Computed values

tetragonal silver(I) perrhenate (space group I41cd) by r2SCAN => density 5.924 g/cm³, mean distance to the nearest neighbour 1.831 Å, lattice constant a 13.10 Å, lattice constant c 9.357 Å, mean distance from the Ag site to its 4 nearest neighbours 2.402 Å [measured: AgReO4 (I41/a): density = 7.05 g/cm³ (298 K)]